| Compound | Space group | System | Theory | Result |
|---|---|---|---|---|
| Fe8Al | I4/mmm | Pt substituting for Fe (PtFe) (next to 1 Al and 13 Fe), 1 in 24 | r2SCAN | lattice constant a 8.616 Å; lattice constant c 2.923 Å; mean distance from the doped site to its 14 nearest neighbours 2.695 Å; change in volume per atom 1.487 % |
| Zn4Se2STe | I-42m | - | SevenNet-l3i5 (machine-learned potential) | volume 24.1 Å³ per atom |